a-SiO2 with OH coverage of 4.1 nm⁻², C atom (in a molecule with no bond to the surface; bonded to 3 H and C; one of 4 alike) of intact adsorbed SiH3(NiPr2), coverage 0.69 per nm² / PBEsol ΔSCF on r2SCAN+rVV10 geometries (remark: its lab check passed, but had no case like this; one small patch, and a learned potential made the glass; the surface is metastable, as it has a lower form; at best metastable, as a reacted form is lower) / C 1s XPS binding energy referred to the vacuum level of the surface before adsorption and calibrated to a single measured peak: 290.38 eV